DFT results

## beryllium dihydride in I-42d
r²SCAN results
Debye-averaged speed of sound: 6.16 km s⁻¹
maximum sound velocity over all directions: 9.05 km s⁻¹
minimum sound velocity over all directions: 5.22 km s⁻¹
polycrystalline specific acoustic impedance ρv_L: 6.4 MRayl
amorphous limit of the lattice thermal conductivity at 300 K from the Cahill model: 1.80 W/mK

## palladium platinum selenide (Pd3Pt5Se8) in P-4
r²SCAN results
Debye-averaged speed of sound: 2.05 km s⁻¹
maximum sound velocity over all directions: 4.53 km s⁻¹
minimum sound velocity over all directions: 1.57 km s⁻¹
polycrystalline specific acoustic impedance ρv_L: 41.2 MRayl
amorphous limit of the lattice thermal conductivity at 300 K from the Cahill model: 0.56 W/mK

## chalcopyrite magnesium silicon arsenide in I-42d
r²SCAN results
Debye-averaged speed of sound: 3.31 km s⁻¹
maximum sound velocity over all directions: 5.90 km s⁻¹
minimum sound velocity over all directions: 2.23 km s⁻¹
polycrystalline specific acoustic impedance ρv_L: 19.8 MRayl
amorphous limit of the lattice thermal conductivity at 300 K from the Cahill model: 0.71 W/mK

## phenakite-type Be2GeO4
r²SCAN results
Debye-averaged speed of sound: 5.26 km s⁻¹
maximum sound velocity over all directions: 9.65 km s⁻¹
minimum sound velocity over all directions: 4.43 km s⁻¹
polycrystalline specific acoustic impedance ρv_L: 33.7 MRayl
amorphous limit of the lattice thermal conductivity at 300 K from the Cahill model: 1.58 W/mK

## magnesium zirconium oxide (Mg4Zr13O30) in P-1
r²SCAN results
Debye-averaged speed of sound: 4.00 km s⁻¹
maximum sound velocity over all directions: 8.07 km s⁻¹
minimum sound velocity over all directions: 2.55 km s⁻¹
polycrystalline specific acoustic impedance ρv_L: 37.9 MRayl
amorphous limit of the lattice thermal conductivity at 300 K from the Cahill model: 1.25 W/mK

## Al6Sb4Te3 in Imm2
r²SCAN+rVV10 results
Debye-averaged speed of sound: 2.47 km s⁻¹
maximum sound velocity over all directions: 4.44 km s⁻¹
minimum sound velocity over all directions: 1.79 km s⁻¹
polycrystalline specific acoustic impedance ρv_L: 16.0 MRayl
amorphous limit of the lattice thermal conductivity at 300 K from the Cahill model: 0.45 W/mK

## SrCaB12O8N8 in C2
r²SCAN results
Debye-averaged speed of sound: 3.58 km s⁻¹
maximum sound velocity over all directions: 14.51 km s⁻¹
minimum sound velocity over all directions: 2.15 km s⁻¹
polycrystalline specific acoustic impedance ρv_L: 20.9 MRayl
amorphous limit of the lattice thermal conductivity at 300 K from the Cahill model: 1.46 W/mK

## PbCu6O8 in Fm-3m
r²SCAN+U results
Debye-averaged speed of sound: 3.00 km s⁻¹
maximum sound velocity over all directions: 5.75 km s⁻¹
minimum sound velocity over all directions: 2.64 km s⁻¹
polycrystalline specific acoustic impedance ρv_L: 34.3 MRayl
amorphous limit of the lattice thermal conductivity at 300 K from the Cahill model: 0.96 W/mK

## Na2TaNbO4 in P-3m1
r²SCAN results
Debye-averaged speed of sound: 4.35 km s⁻¹
maximum sound velocity over all directions: 7.46 km s⁻¹
minimum sound velocity over all directions: 3.41 km s⁻¹
polycrystalline specific acoustic impedance ρv_L: 48.6 MRayl
amorphous limit of the lattice thermal conductivity at 300 K from the Cahill model: 1.33 W/mK

## cesium potassium antimonide (CsKSb) in Pnma
r²SCAN+rVV10 results
Debye-averaged speed of sound: 1.56 km s⁻¹
maximum sound velocity over all directions: 3.05 km s⁻¹
minimum sound velocity over all directions: 1.02 km s⁻¹
polycrystalline specific acoustic impedance ρv_L: 10.0 MRayl
amorphous limit of the lattice thermal conductivity at 300 K from the Cahill model: 0.25 W/mK

## lutetium chromium thorium oxide (Lu2CrTh3O12) in Cmmm
r²SCAN results
Debye-averaged speed of sound: 2.83 km s⁻¹
maximum sound velocity over all directions: 6.01 km s⁻¹
minimum sound velocity over all directions: 1.91 km s⁻¹
polycrystalline specific acoustic impedance ρv_L: 46.4 MRayl
amorphous limit of the lattice thermal conductivity at 300 K from the Cahill model: 0.91 W/mK

## ZnAlON in R3m
r²SCAN results
Debye-averaged speed of sound: 4.70 km s⁻¹
maximum sound velocity over all directions: 8.90 km s⁻¹
minimum sound velocity over all directions: 3.16 km s⁻¹
polycrystalline specific acoustic impedance ρv_L: 37.0 MRayl
amorphous limit of the lattice thermal conductivity at 300 K from the Cahill model: 1.40 W/mK

## Li3GeSb3Te7 in R3
r²SCAN results
Debye-averaged speed of sound: 1.94 km s⁻¹
maximum sound velocity over all directions: 3.20 km s⁻¹
minimum sound velocity over all directions: 1.59 km s⁻¹
polycrystalline specific acoustic impedance ρv_L: 16.3 MRayl
amorphous limit of the lattice thermal conductivity at 300 K from the Cahill model: 0.37 W/mK

## Pt6AsS11 in P2/m
r²SCAN results
Debye-averaged speed of sound: 1.92 km s⁻¹
maximum sound velocity over all directions: 4.96 km s⁻¹
minimum sound velocity over all directions: 1.04 km s⁻¹
polycrystalline specific acoustic impedance ρv_L: 25.3 MRayl
amorphous limit of the lattice thermal conductivity at 300 K from the Cahill model: 0.53 W/mK

## CsRbCdSnTe4 in Fdd2
r²SCAN+rVV10 results
Debye-averaged speed of sound: 1.17 km s⁻¹
maximum sound velocity over all directions: 2.44 km s⁻¹
minimum sound velocity over all directions: 0.88 km s⁻¹
polycrystalline specific acoustic impedance ρv_L: 10.1 MRayl
amorphous limit of the lattice thermal conductivity at 300 K from the Cahill model: 0.19 W/mK

## MgGeTeO6 in P4_2nm
r²SCAN results
Debye-averaged speed of sound: 4.96 km s⁻¹
maximum sound velocity over all directions: 8.80 km s⁻¹
minimum sound velocity over all directions: 3.18 km s⁻¹
polycrystalline specific acoustic impedance ρv_L: 45.2 MRayl
amorphous limit of the lattice thermal conductivity at 300 K from the Cahill model: 1.48 W/mK

## chromium zirconium vanadium oxide (CrZrV2O6) in R3
r²SCAN results
Debye-averaged speed of sound: 4.56 km s⁻¹
maximum sound velocity over all directions: 8.19 km s⁻¹
minimum sound velocity over all directions: 3.68 km s⁻¹
polycrystalline specific acoustic impedance ρv_L: 41.3 MRayl
amorphous limit of the lattice thermal conductivity at 300 K from the Cahill model: 1.39 W/mK

## Be2Ge3O8 in Pmn2_1
r²SCAN results
Debye-averaged speed of sound: 5.50 km s⁻¹
maximum sound velocity over all directions: 10.08 km s⁻¹
minimum sound velocity over all directions: 3.50 km s⁻¹
polycrystalline specific acoustic impedance ρv_L: 45.8 MRayl
amorphous limit of the lattice thermal conductivity at 300 K from the Cahill model: 1.67 W/mK

## KBa2SrPOTe in Imm2
r²SCAN+rVV10 results
Debye-averaged speed of sound: 2.28 km s⁻¹
maximum sound velocity over all directions: 4.12 km s⁻¹
minimum sound velocity over all directions: 1.67 km s⁻¹
polycrystalline specific acoustic impedance ρv_L: 15.9 MRayl
amorphous limit of the lattice thermal conductivity at 300 K from the Cahill model: 0.42 W/mK

## lithium zirconium tungsten nitride (Li8ZrW6N12) in P-31m
r²SCAN results
Debye-averaged speed of sound: 4.30 km s⁻¹
maximum sound velocity over all directions: 7.52 km s⁻¹
minimum sound velocity over all directions: 3.52 km s⁻¹
polycrystalline specific acoustic impedance ρv_L: 58.8 MRayl
amorphous limit of the lattice thermal conductivity at 300 K from the Cahill model: 1.44 W/mK

## BeSiS3 in C222_1
r²SCAN+rVV10 results
Debye-averaged speed of sound: 4.56 km s⁻¹
maximum sound velocity over all directions: 8.21 km s⁻¹
minimum sound velocity over all directions: 2.97 km s⁻¹
polycrystalline specific acoustic impedance ρv_L: 17.1 MRayl
amorphous limit of the lattice thermal conductivity at 300 K from the Cahill model: 1.04 W/mK

## Mg7Ge2Bi2 in P-4m2
r²SCAN results
Debye-averaged speed of sound: 2.88 km s⁻¹
maximum sound velocity over all directions: 4.51 km s⁻¹
minimum sound velocity over all directions: 2.42 km s⁻¹
polycrystalline specific acoustic impedance ρv_L: 18.9 MRayl
amorphous limit of the lattice thermal conductivity at 300 K from the Cahill model: 0.58 W/mK

## RaNiO3 in P63/mmc
r²SCAN+U results
Debye-averaged speed of sound: 2.17 km s⁻¹
maximum sound velocity over all directions: 5.79 km s⁻¹
minimum sound velocity over all directions: 1.24 km s⁻¹
polycrystalline specific acoustic impedance ρv_L: 33.2 MRayl
amorphous limit of the lattice thermal conductivity at 300 K from the Cahill model: 0.74 W/mK

## potassium magnesium aluminum arsenide (KMgAlAs2) in P2/m
r²SCAN results
Debye-averaged speed of sound: 3.21 km s⁻¹
maximum sound velocity over all directions: 5.55 km s⁻¹
minimum sound velocity over all directions: 2.53 km s⁻¹
polycrystalline specific acoustic impedance ρv_L: 15.4 MRayl
amorphous limit of the lattice thermal conductivity at 300 K from the Cahill model: 0.65 W/mK